fluorinated (-111) surface of monoclinic ZrO2 with 18.0 F atoms per nm², reaction ZrBr2* + F* + SiBr4(g) → ZrBr3* + SiFBr3(g) at a top Zr atom (originally bonded to 6 F; already out on the surface, 6.4 Å from its lattice site), in a rebuilt form of the surface, 1.33 nm² cell by ωB97M-V//r2SCAN+rVV10 (remark: not checked against measurements; the surface has many rebuilt forms, and lower ones may exist; the surface is metastable, as it has a lower form) -> ligand uptake energy (negative = exothermic) -0.26 eV
tetragonal P4mm KNbO3(001) ferroelectric capacitor with Fe(001) electrodes under short-circuit boundary conditions, 17 cation planes thick, ending in NbO2, bcc Fe strained to fit the film, abrupt single-domain model by r2SCAN+rVV10 (remark: not checked against measurements) -> lower principal misfit strain in the electrode fitted to the film (+ tensile, − compressive) -1.8 %, max. principal electrode strain for lattice matching to the film (tensile > 0) -1.8 %
reaction Ir(MeCp)(cod)* → Ir(cyclo[C(CH2)CHCHCHCH])(cod)* + H* on Ir(111) precovered with 5.0 O per nm², 1.61 nm² cell, cod: 1,5-cyclooctadiene by harmonic transition-state theory on rev-vdW-DF2 (remark: this method missed its lab check on clean surfaces' barriers; any barrier to entering the layer is left out; may be too fast, as any rise to the separated fragments isn't counted) -> base-10 logarithm of the reaction probability per incident gas molecule at 300 °C, if not blocked by the layer 0.0
wurtzite ZnO alloyed with Na and Sc at 8.33% and 8.33% of the cation sites, respectively, stress-free, one quasi-random Zn40Na4Sc4O48 cell by r2SCAN (remark: not checked against measurements) -> kt² 11.4 %
threefold-coordinated Ge atom with one dangling bond and three Ge neighbours, near the interface between GeO2 and Ge(110), 0.7 Å into the Ge from interface 2 by HSE06 (remark: one site in one model; one charge is only metastable; this method failed its lab check on Si and SiC) -> ε_vert(+1→0) − E_V(Ge) 0.07 eV, lattice relaxation energy following the vertical +1 → 0 transition 0.30 eV, mass-weighted distortion ΔQ (+1/0) 4.2 amu^½ Å
surface step Ru(acac)2(CO)2* → Ru(acac)2(CO)* + CO* on a slab of Ru(0001) carrying 23.9 preadsorbed B atoms per nm², 1.59 nm² cell, acac: acetylacetonate by rev-vdW-DF2 (remark: this method missed its lab check on clean surfaces' barriers; the barrier may be too high, as the path starts above the reactants' lowest state; the saddle has no imaginary mode on a rigid slab; the surface itself rearranges; the search may have missed a lower arrangement of the layer) -> saddle-point energy with respect to the gaseous reactant -0.86 eV, ΔE_a,app (covered − clean), with gas-phase reference states 1.92 eV
MIM capacitor of t-phase (P42/nmc) HfO2 (100) with its N-terminated TiN(111) top and bottom electrodes shorted, 8 cation planes thick, clamped to the polar phase's lattice, pseudocubic indices, fourfold axis in the plane along the polar phase's long axis, rock-salt TiN strained to fit the film, abrupt single-domain model, at the wider of its two interfaces by r2SCAN+rVV10 (remark: not checked against measurements; an electrode reconstructed; the film reconstructed here) -> O(film)–Ti(electrode) contacts per unit interface area 7.6 per nm², shortest O(film)–Ti(electrode) distance 1.93 Å, mean contact distance between the film's oxygen and the electrode's titanium atoms 2.21 Å, Hf(film)–N(electrode) contacts per unit interface area 3.8 per nm², shortest Hf(film)–N(electrode) distance 2.02 Å, mean contact distance between the film's hafnium and the electrode's nitrogen atoms 2.15 Å
o-ZrO2 (Pca2₁, polar), (101) film at +3% biaxial strain, uniform polarization reversal with oxygen crossing the cation planes, through Pbcm by PBEsol (remark: not checked against measurements) -> switching barrier E_b 179.2 meV per formula unit, spontaneous polarization P_s (half the switched charge along c) 74.2 μC/cm2
clean Co(0001), C atom (in CO; bonded to O, and to 3 Co of the surface) of reacted COS (split into CO (on Co) and S (on Co)), coverage 1.19 per nm² by r2SCAN+rVV10 (remark: other products may be lower) -> d(C–O) 1.18 Å, minimum C–Co bond distance to the substrate 1.96 Å, longest C–Co bond length to the surface 2.01 Å, z − z(top heavy atom of the adsorbate-free surface) 1.5 Å
an extra Bi atom in amorphous Ni55W45, relaxed from the largest voids, mean over sites by PBEsol on r2SCAN geometries (remark: not checked against measurements; a learned potential made the glass) -> E_sol (ref. bulk Bi) 2.03 eV
rutile GeO2 (P42/mnm, no. 136), F_{O}-Ga_{Ge}, in its lowest form at each charge by r2SCAN (remark: not checked against measurements) -> V_rel (q = 0) 3.6 Å3, biaxial strain coefficient of the formation energy, (001) plane, tensile strain positive, charge state q = 0 -66 meV/%, ∂E_form/∂ε for [100] uniaxial loading with free lateral relaxation, tensile strain positive, charge 0 -18 meV/%
wurtzite MgO in which 8 Mg atoms are replaced by Zn, in 16 formula units, one quasi-random cell, stress-free, space group P1 by HSE06 on r2SCAN+rVV10 geometries (remark: not checked against measurements; the wurtzite cell's phonons weren't tested) -> calculated bandgap 3.76 eV
InP(110) surface, no adsorbates or surface termination groups, reaction ZnEt2 → ZnEt* + Et* (dissociative adsorption), 1.47 nm² cell by ωB97M-V//r2SCAN+rVV10 (remark: r2SCAN+rVV10 missed its lab check on barriers) -> E_a from the adsorbed state 0.28 eV, apparent barrier referenced to separated reactants -0.88 eV, E_a,rev 0.60 eV, effective energy barrier (largest climb from any state to any later state on the path) 0.28 eV
dissociation of adsorbed RuF5 into RuF4* and F* on Al-terminated RuAl(100) bearing 4.7 C2H5 per nm², 1.07 nm² cell by harmonic transition-state theory on RPBE//rev-vdW-DF2 (remark: the layer rearranges into a higher form than its reference, and a lower one may exist; may be too fast, as any rise to the separated fragments isn't counted) -> base-10 logarithm of the reaction probability per incident gas molecule at 300 °C, if not blocked by the layer 0.0
AlClF_ads → AlF_ads + Cl_ads on aluminum-terminated Ni2Al3(10-11) by rev-vdW-DF2 (remark: this method puts whole depositions too far uphill) -> reaction energy with each species adsorbed separately -0.42 eV
SiO2 on (001) silicon, Si atom (bonded to 1 H at 1.45 Å, 1 O at 1.66 Å and 2 Si at 2.34 to 2.36 Å; bonded to the added H; 0.7 Å into the Si from the interface) at a regular Si-Si bond with added 2 H (charge 0; 1.2 Å into the amorphous SiO2 from the interface) in a stack by HSE06 (remark: one small model of the interface) -> net charge on Si from ground-state IAO population analysis 0.70 e
initially bare Si(100), with buckled dimers (p(2×2)), then modified (added HBr: 0.8 per nm²), recoil ejection of SiBr from the surface, kick along the outward normal to the group SiBr as a whole, which has 3 Si-Si bonds to the surface and whose Si lies 2.09 Å below the highest atom, 1.18 nm² cell at 0 K by r2SCAN (remark: Bader's method divides the host's own bonds unreliably) -> pre-kick Bader charge of the kicked Si 0.49 e, mean partial charge from Bader analysis on the silicon attached to it before momentum transfer 0.29 e
Ge(111):H (1 H per top Ge), etch step (*Ge)SiH3 → *GeH + SiH2(g) (SiH2 leaving), 1.25 nm² cell by HSE06-D3(BJ)//r2SCAN+rVV10 with a ωB97M-V cluster correction (remark: r2SCAN+rVV10 missed its lab check on desorption) -> rxn energy (to sep. products) 2.90 eV
the aqueous cleavage of the Zr-N bond of Zr(OH)3-NHZr(OH)3 (a cluster model of the oxidised surface of a nitride of Zr) by water, 3 further explicit waters, in pure water, hydrolysis by LC-ωPBE-D3(BJ)/SMD//B3LYP-D4 (remark: this method missed its lab check; includes the metal's uptake of water; the metal may hold too few waters; forms with a further bridge, which can be much lower, were left out) -> Gibbs energy change ΔG for forming the prereaction complex from the separated reactants at 25 °C -148.8 kJ mol⁻¹
sphalerite (ZnS), Ni_{Zn}, in its lowest form at each charge by DD-r2SCAN (remark: not checked against measurements) -> V_rel (q = 0) -1.3 Å3, biaxial strain coefficient of the formation energy, (001) plane, tensile strain positive, charge state q = 0 5 meV/%, minimum ∂E_form/∂ε over orientations, uniaxial tension along [110] with lateral relaxation, charge state 0 -5 meV/%, strain derivative of the defect formation energy for uniaxial stress along [110] (tensile strain positive), charge state 0, maximum over defect orientations 10 meV/%
cubic Y2O3 (Ia-3, no. 206), vanadium dopant on an yttrium site, charge -1, spin 3/2, on the Y site with 6 O at a mean 2.28 Å, about S6 symmetry, nucleus: O with 3 Y at 2.22 to 2.28 Å and 1 V at 2.27 Å, 2.27 Å from the atom with the most spin, mean of 6 alike by HSE06 -> net p-electron spin within the atom's projector augmented-wave sphere 0.003 electrons
adsorbate-free, SrO-terminated (001) slab of tetragonal SrTiO3, etch step CF3I(g) → CF3 (on 1 O and 2 Sr) + I (on 2 Sr), with the surface's Ti-O, Sr-O and Sr-O parted (CF3I breaking its C-I bond), 1.21 nm² cell by RPBE//r2SCAN+rVV10 (remark: not checked against measurements) -> energy of adsorption before the reaction step (negative if bound) -0.52 eV, reaction energy from the separated reactants to the product -3.11 eV
tetragonal P4mm PbZr0.5Ti0.5O3(001) ferroelectric capacitor with Pd(001) electrodes under short-circuit boundary conditions, 16 cation planes thick, ending in (Zr,Ti)O2 below and PbO above, ordered alloy, fcc Pd strained to fit the film, single domain, polarized away from the top interface by r2SCAN+rVV10 (remark: not checked against measurements; an interface reacted) -> zero-field P_⊥ of the film-center structure 75.6 μC/cm2, electric displacement field (D) at the film midplane 73.5 μC/cm2, strain normal to the interface at the film's mid-thickness, taking bulk with the same in-plane lattice as zero -0.8 %
bare TiN(100), N atom (in C10H24N3W; bonded to C and W) of the adsorbed product of the step W(NtBu)2(NMe2)2 → W(NtBu)2(NMe2)* + NMe2*, coverage 0.86 per nm² by PBEsol ΔSCF on r2SCAN+rVV10 geometries (remark: not checked against measurements; the product may have lower forms) -> core-level N 1s binding-energy shift (relative to N bonded to C and W in gaseous W(NtBu)2(NMe2)2, after adding the adsorbate-free surface's work function) -1.77 eV
a-Ga-Zn-O (cation ratio Ga:Zn = 2:1), Zn atom (neighbours O at 1.85, 1.90 and 1.95 Å; nearest metal Ga at 2.85 Å; 2.48 Å from the defect) at an O vacancy (charge +2; the missing O was bonded to 2 Ga and 1 Zn; nearest metals Ga at 1.9 Å, Ga at 2.1 Å, Zn at 2.5 Å, Ga at 3.4 Å and Ga at 3.5 Å) by HSE06 ΔSCF on r2SCAN geometries (remark: not checked against measurements; a learned potential made the glass; without the cell's charged background, about 0.2 eV higher per unit of positive charge) -> zinc 2p core-level binding energy minus its mean value in the film without defects 0.83 eV
α-cristobalite SiO2(101) surface with 4.9 single silanol groups/nm², reaction O-SiH(NMe2)2* + H2O → O-Si(NMe2)2(OH)* + H2 (co-reactant's ligand exchange; following O-H* + SiH(NMe2)3 → O-SiH(NMe2)2* + HNMe2; the grafted Si is bonded to one O of the surface), 1.63 nm² cell by r2SCAN+rVV10 -> E_HOMO − E_vac of the slab after the reaction step with any gaseous product removed -5.38 eV, post-reaction slab LUMO (vs. vacuum, any volatile product removed) -1.00 eV, change in outward dipole moment per cell from the pre-reaction to the post-reaction surface (any gaseous product removed) 0.06 e Å
fluorinated wurtzite ZnO(10-10), with 11.9 F per nm², Si atom (in Cl3Si; bonded to 3 Cl, and to O of the surface) of reacted SiCl4 (split into Cl3Si (on O) and Cl (on Zn)), coverage 0.75 per nm² by r2SCAN ΔSCF on r2SCAN+rVV10 geometries (remark: not checked against measurements; the surface is metastable, as it has a lower form; other products may be lower) -> XPS chemical shift of Si 2p3/2 vs. Si bonded to 4 Cl in SiCl4(g) -0.24 eV, ΔBE_initial(Si 2p3/2) vs. Si bonded to 4 Cl in SiCl4(g) 0.81 eV, final-state effect on the Si 2p3/2 core-electron binding energy shift from Si bonded to 4 Cl in gaseous SiCl4 -1.05 eV
a-Ga-Zn-O (cation ratio Ga:Zn = 5:1), Ga atom (bonded to 4 O; 3.33 Å from the defect) at an O vacancy holding one H (charge -1; as H on metal; the missing O was bonded to 2 Ga and 1 Zn; nearest metals Ga at 1.4 Å, Ga at 1.8 Å, Zn at 2.8 Å, Ga at 3.2 Å and Ga at 3.3 Å) by r2SCAN (remark: such values missed their lab check; a learned potential made the glass; metals trap two of the electrons; the sign means little, as η is near 1) -> nuclear quadrupole coupling constant C_Q of ⁷¹Ga -17.3 MHz, EFG tensor asymmetry 0.98
a-In-Ga-O (cation ratio In:Ga = 2:1), O atom (of a hydroxyl; neighbours In at 2.03 Å (which has 4 O), In at 2.17 Å (6 O); H at 0.969 Å; 0.97 Å from the defect) at interstitial H (charge +1; as a hydroxyl; nearest metals In at 2.4 Å, In at 2.4 Å, In at 3.0 Å, Ga at 3.1 Å and Ga at 3.1 Å) by LAK ΔSCF on r2SCAN geometries (remark: a learned potential made the glass; without the cell's charged background, about 0.2 eV higher per unit of positive charge) -> oxygen 1s core-level binding energy minus its mean value in the film without defects 1.27 eV
FE Hf0.5Zr0.5O2(111) (Pca2_1) between (111)-oriented rhodium plates with no voltage across them, 6 cation planes thick, ordered alloy, fcc Rh strained to fit the film, abrupt single-domain model, polarization counted from cubic fluorite, with 1/2 H added for each outermost cation at its top interface, polarized toward the top interface by RPBE on r2SCAN+rVV10 geometries (remark: not checked against measurements) -> top-contact Schottky barrier for electrons minus that of the stoichiometric contact 0.01 eV
amorphous In2O3, In atom (bonded to 6 O; 3.30 Å from the defect) at interstitial H (charge -1; as H on metal; nearest metals In at 1.8 Å, In at 2.0 Å, In at 2.9 Å, In at 3.1 Å and In at 3.1 Å) by r2SCAN (remark: not checked against measurements; a learned potential made the glass; usually not the lowest form at this charge; includes a lasting rearrangement of the glass; without the cell's charged background, about 0.2 eV higher per unit of positive charge; with the core hole its sign may differ) -> initial-state In 1s binding energy relative to the average for indium in the defect-free film 0.03 eV, ΔE_B(In 1s, initial state) with respect to the same site in the defect-free cell 0.23 eV
β-Si3N4(0001) (NH2: 6.0/nm², NH: 6.0/nm²), reaction N-GaEt2* + NH3 + NH3 → N-GaEt(NH2)* + C2H6 + NH3 (co-reactant's ligand exchange; following N-H* + GaEt3 → N-GaEt2* + C2H6; the grafted Ga is bonded to one N and one NH2 of the surface), 1.50 nm² cell by rev-vdW-DF2//r2SCAN+rVV10 (remark: r2SCAN+rVV10 missed its lab check on barriers) -> activation energy E_a measured from the adsorbed state 1.58 eV, E(TS) − E(separated reactants) 0.81 eV, reverse barrier height measured from the adsorbed product state 1.72 eV